First-principles data

Within r²SCAN, AlFe2Ho [Pmma] (remark: 4f moments left out; the magnetic order is undecided) is found to have a magnetization M of 1.05 Bohr magnetons per atom.

Within r2SCAN+U, Pt3CoO6 [Cmmm] is found to have a crystal density of 11.00 g/cm^3 and an E_compound − E_competing phases of -35 meV per atom.

Ta3GaN4 [Pm-3m] was studied in r²SCAN, where its crystal density equals 13.04 g/cm^3, its E_compound − E_competing phases equals 552 meV per atom, its cohesion energy equals 6.36 eV per atom and its density of states at the Fermi level equals 0.50 per eV per atom.

BaLiAs [P-6m2] was studied in r²SCAN, where its bulk modulus equals 37 GPa.

The (201) surface of ordered Mg2In2.5Al0.5 [P4/m] was studied in r²SCAN, where its work function φ equals 3.93 eV.

The (210) surface of Nb3AlO9 [Pmc21] was studied in r²SCAN, where its IP equals 7.22 eV.

Within r2SCAN+rVV10, NbTi3O8 [P2/m] (remark: the magnetic order is undecided) is found to have a largest local moment of 0.11 Bohr magnetons, a net magnetization of 0.04 T, an absolute DOS spin polarization at EF of 61 % and a FM stabilisation energy against the most favourable competing order of 1 meV per magnetic atom.

Pt3Ga7 [Im-3m] was studied in linear response in r2SCAN, where its electron-phonon coupling constant λ (r2SCAN) equals 0.35.

Within DD-r2SCANH with spin-orbit coupling, zinc-blende cadmium selenide is found to have a theoretical bandgap of 1.75 eV. As measured, it has a band gap of 1.7 eV (sphalerite, 300 K, direct).

Within G0W0@r2SCAN, with spin-orbit coupling where it matters, at 300 K, ordered AgIn0.5Ga0.5S2 [I-4] is found to have an n-type DOS effective mass md* at the G₀W₀ level of 0.17 m₀.

titanium tin carbide MAX phase was studied in Ziman's formula (on r2SCAN's electron-phonon coupling, with PBEsol's spin-orbit correction), where its r2SCAN phonon-limited temperature coefficient of resistivity α at room temperature with any correction for spin-orbit coupling equals 0.419 % per K.

double perovskite NbTmBa2O6 was studied in r²SCAN (remark: 4f levels left out), where its theoretical bandgap equals 3.51 eV.

Within HSE, In2Ba3O5F2 [I4/mmm] is found to have an atomic volume of 16.7 Å³ per atom.

Within HSE, mullite-type Al5O9B is found to have a largest eigenvalue of the κl tensor at room temperature (HSE06 + BTE) of 11.66 W/(m·K) and a HSE06 isotope effect P = κ_pure/κ_nat − 1 on the lattice thermal conductivity at room temperature of 0.22 %.

Within rev-vdW-DF2, Ga2AlN3 [Imm2] is found to have an atomic volume of 11.3 Å³ per atom.

Within r2SCAN+rVV10, Al2Ca4Si2O11 [C2/c] is found to have a shear modulus μ of 96 GPa and a tensile modulus of 239 GPa.